* LaFe$_{2}$Si [R3m], neutral Si-on-Fe antisite defect ($\mathrm{Si_{Fe}}$) (site 1 of 2), 32-atom cell, from the pure elements: DFT-r2SCAN formation energy E$_{f}$ -1.14 eV
* SnGe$_{5}$ [P$\bar{3}$m1], neutral Ge vacancy ($\mathrm{V_{Ge}}$) (site 5 of 5), 36-atom cell, Ge-rich: PET-MAD-S 1.6 (machine-learned potential) formation energy E$_{f}$ 2.71 eV
* Heusler TiCu2In [Fm-3m], neutral Cu-on-In antisite, 32-atom cell, from the pure elements: DFT-r2SCAN formation energy E$_{f}$ 0.26 eV
* aluminum niobate (AlNbO$_{4}$) [C2/c], neutral Nb-on-Al antisite defect ($\mathrm{Nb_{Al}}$), 24-atom cell, from the pure elements: DFT-HSE06 (remark: doubtful: it includes the strain energy of another functional's geometry) formation energy E$_{f}$ 2.70 eV
* Nb$_{2}$WSe$_{2}$Te$_{4}$ [P3m1], neutral Nb vacancy ($\mathrm{V_{Nb}}$) (site 1 of 2), 36-atom cell, from the pure elements: r2SCAN+rVV10 formation energy E$_{f}$ 2.40 eV
* Y$_{4}$ZnGa$_{3}$ [Pmm2], neutral Zn vacancy ($\mathrm{V_{Zn}}$), 32-atom cell, from the pure elements: PET-OMAD-S (machine-learned potential) formation energy E$_{f}$ 1.34 eV
* Na$_{2}$TlAs [P2$_{1}$/m], neutral H interstitial ($\mathrm{H_{i}}$), 32-atom cell, from the pure elements: r2SCAN+rVV10 (remark: doubtful: it includes the strain energy of another functional's geometry) formation energy E$_{f}$ 0.68 eV
* SrAg$_{4}$Ge$_{2}$ [P2/m], neutral Ge vacancy ($\mathrm{V_{Ge}}$), 28-atom cell, from the pure elements: DFT-PBEsol formation energy E$_{f}$ 1.22 eV
* WMo3S2Se6 [Pm], neutral Se vacancy (site 1 of 6), 24-atom cell, from the pure elements: rVV10 formation energy E$_{f}$ 2.68 eV
* ordered Mg$_{0.125}$Cd$_{0.125}$Hg$_{0.75}$Se [Amm2], neutral Cd-on-Hg antisite defect ($\mathrm{Cd_{Hg}}$) (site 3 of 3), 32-atom cell, from the pure elements: DFT-r2SCAN formation energy E$_{f}$ -1.01 eV
* La$_{2}$PoH$_{4}$ [R$\bar{3}$m], neutral Cu interstitial ($\mathrm{Cu_{i}}$), 49-atom cell, from the pure elements: optB88-vdW (remark: doubtful: it includes the strain energy of another functional's geometry) formation energy E$_{f}$ 1.55 eV
* TaPt2SSe5 [P3m1], neutral Ta interstitial, 36-atom cell, from the pure elements: r2SCAN+D3(BJ) formation energy E$_{f}$ 0.47 eV
* Li2CaPbCl6 [R3], neutral Ca-on-Li antisite (site 2 of 2), 30-atom cell, from the pure elements: DFT-HSE06 formation energy E$_{f}$ -0.43 eV
* MgSn$_{2}$O$_{3}$ [Pmmn], neutral Mg vacancy ($\mathrm{V_{Mg}}$), 24-atom cell, from the pure elements: rev-vdW-DF2 (remark: doubtful: it includes the strain energy of another functional's geometry) formation energy E$_{f}$ 5.06 eV
* ordered ZnSe$_{0.75}$Te$_{0.25}$ [I$\bar{4}$2m], neutral native Te interstitial ($\mathrm{Te_{i}}$), 32-atom cell, from the pure elements: AM05 (remark: doubtful: it includes the strain energy of another functional's geometry) formation energy E$_{f}$ 2.65 eV
* Pt2Al [I4/mmm], neutral O interstitial, 27-atom cell, Al-rich: DFT-r2SCAN (remark: doubtful) formation energy E$_{f}$ 0.29 eV
* Mo$_{9}$NiSi$_{6}$ [C2], neutral Mo vacancy ($\mathrm{V_{Mo}}$) (6-fold site), 32-atom cell, from the pure elements: SOGGA11 (remark: doubtful: it includes the strain energy of another functional's geometry) formation energy E$_{f}$ -0.29 eV
* HfGe$_{3}$Si$_{2}$N$_{8}$ [R3m], neutral Ge vacancy ($\mathrm{V_{Ge}}$), 28-atom cell, from the pure elements: optB88-vdW (remark: doubtful: it includes the strain energy of another functional's geometry) formation energy E$_{f}$ 3.85 eV
* ZrGaAl [Pnma], neutral Al-on-Zr antisite, 24-atom cell, from the pure elements: SevenNet-l3i5 (machine-learned potential) formation energy E$_{f}$ 1.89 eV
* ordered Ba$_{0.75}$Sr$_{0.25}$Mg$_{2}$ [R3m], neutral native Mg interstitial ($\mathrm{Mg_{i}}$), 48-atom cell, from the pure elements: WC (remark: doubtful: it includes the strain energy of another functional's geometry) formation energy E$_{f}$ 1.61 eV
* ZrTi3C2 [P-3m1], neutral Zr-on-Ti antisite, 36-atom cell, from the pure elements: SevenNet-l3i5 (machine-learned potential) formation energy E$_{f}$ 0.24 eV
* TaNb$_{3}$V$_{2}$C$_{3}$ [P3m1], neutral Nb vacancy ($\mathrm{Vac_{Nb}}$) (site 2 of 3), 36-atom cell, from the pure elements: r2SCAN+rVV10+SOC (remark: doubtful: it includes the strain energy of another functional's geometry) formation energy E$_{f}$ 4.84 eV
* Ag3TeS3 [P21/m], neutral S vacancy (site 1 of 3), 28-atom cell, from the pure elements: DFT-PBEsol formation energy E$_{f}$ 0.67 eV
* Sr$_{2}$IrGe [Amm2], neutral Ir vacancy ($\mathrm{V_{Ir}}$), 32-atom cell, from the pure elements: MACE-MPA-0 (machine-learned potential) formation energy E$_{f}$ 0.76 eV